Simulation summary

r²SCAN+rVV10 run on pristine Si(001)(2×1), band of the rock of NH2 bonded to Si (one mode per cell) at the reacting site after the step NH3(g) → NH2* + H* (at the two atoms of one dimer (bare Si and bare Si)), 2.4 nm² cell (remark: not checked against measurements; this method's intensities are noisy on Si and Ge, and weak ones by twofold or more; the product may have lower forms) finished: infrared intensity (per cell, field normal to the surface) = 0.4 km/mol
PBEsol run on α-cristobalite SiO2(101) with 4.9 single silanols per nm², band of the bend of OH bonded to Si (the highest in wavenumber of 3 such; one mode per cell) at the reacting site before the step Hf-O-H* + ZrCl4 → Hf-O-ZrCl3* + HCl (earlier: HfCl4 binds at O-H and loses Cl as HCl, then H2O replaces the grafted group's Cl with OH, releasing HCl (three times)), 1.6 nm² cell (remark: not checked against measurements; rough, from few k-points) finished: infrared intensity (per cell, summed over both in-plane directions) = 46 km/mol